At the HSE06 level, neutral antisite vanadium on the Li sublattice (site 5 of 5) in beta-Li₃VF₆ (supercell of 60 atoms) shows a calculated gap between filled and empty levels of 0.051 eV, a net spin moment of the cell of 16 μB and a largest spin moment on one atom of 2.345 μB.
According to HSE06, the neutral P vacancy (V_P) (site 1 of 4) in ordered NbAs₀.₃₇₅P₀.₆₂₅ (Amm2) (supercell of 32 atoms) has a calculated gap between filled and empty levels of 0.000 eV.
At the r²SCAN level, Ga2PBi (I-42d) shows a calculated gap between filled and empty levels of 0.137 eV.
At the r2SCAN+rVV10 level, Cd₃ZnS₃Te (P3m1) shows a calculated gap between filled and empty levels of 0.141 eV.